DFT results

formula; symmetry; system; theory; result; measured
V₅S₈; #12; -; r2SCAN; "mass density 3.67 g cm⁻³; energy relative to the most stable decomposition products 38 meV per atom; cohesive energy per atom 4.78 eV per atom; density of states at the Fermi level 0.28 per eV per atom"; density = 3.9 g/cm³ (single crystal, F2/m setting, measured density)
CrSrN₂; #14; interstitial helium (Heᵢ); r2SCAN; "interstitial helium binding energy -1.11 eV; partial atomic volume of a single added He atom 2.8 Å3; total magnetic moment of the cell with one extra He atom relative to the pristine cell 0.00 μB"; -